Simulation summary

| Formula | Space group | System | Functional | Δμ_tot [Bohr magnetons] |
|---|---|---|---|---|
| CrMnCa2O6 | P-1 | neutral V_Ca, Ca-rich chemical potentials, position 2i, (x, y, z) = (0.01, 0.54, 0.25) | r2SCAN+U | -2 |